Computed values

compound, symmetry, functional, largest spin moment on one atom [μB], "largest orbital moment on one atom, in size [μB]"
Cs2NiCl5, No. 107, PBEsol+SOC, 0.650, 0.018